Simulation summary

We ran RPBE on a (2 1 1)-oriented surface of TmNi₄P₂ (P4₂/mnm) and found that its hydrogen adsorption energy calculated with the RPBE functional is -0.57 eV, its ΔE_CH₃* (RPBE) is 0.67 eV and its RPBE adsorption energy difference ΔE_H − ΔE_CH₃ is -1.24 eV. We ran DD-RSH-CAM with spin-orbit coupling on YBi₃(AsO₄)₄ (P4̄) and found that its calculated bandgap energy is 5.06 eV. When Sr₁₀Ce₂Cu₃O₆N₆ (Immm) is calculated with r²SCAN (remark: the magnetic order is undecided), the magnetic moment per atom is 0.03 μB per atom. When the H interstitial (Hᵢ) in Ga₃Al₄SbAs₆ (Imm2) is calculated with the study of a defect in HSE06 (with r2SCAN's lattice and size correction), the donor level below the CBM (HSE06) is 1.05 eV, the EA − E_VBM of the defect (HSE06) is 0.35 eV, the HSE06 ionization energy of the deepest defect level, measured from the nearer band edge is 0.35 eV and the HSE06 defect formation energy of interstitial hydrogen in the +1 charge state (Fermi level at the VBM, H₂ gas reservoir) is 1.68 eV. When the (111) surface of Ba2CeO4 (Pbam) is calculated with r²SCAN, the specific surface energy is 0.66 J/m². We ran the RPA on formation and cohesion (on r2SCAN's orbitals) on WPt₃ (C2/m) and found that its RPA energy of formation ΔEf is -0.33 eV per atom and its E_coh (RPA) is 6.62 eV per atom. When V₇SiO₂₀ (P1̄) is calculated with r2SCAN+U (remark: the magnetic order is undecided), the magnetic moment per atom is 0.04 μB per atom. We ran r2SCAN+rVV10 on Y₂Sc₂C₃ (I2₁3) and found that its calculated density is 4.55 g/cc, its energy relative to competing phases is 70 meV atom⁻¹ and its E_coh is 6.24 eV per atom. When a (112̄0)-oriented surface of Ga₂SiS₂ (R3m) is calculated with r2SCAN+D4, the specific surface energy is 1.00 J/m². When neodymium dioxycarbonate (Cmcm) is calculated with r²SCAN (remark: 4f moments left out), the magnetic moment per atom is 0.00 μB per atom. We ran derived from HSE06, and from the study of doping limits (r2SCAN, against HSE06's band edges) on ZnGa₂TeS₃ (P1) and found that its width of the Fermi-level window between the doping limits is 0.97 eV. When Hf₄Zr₂Sn₃N₄ (P6̄m2) is calculated with r²SCAN, the V/N is 15.9 Å3/atom.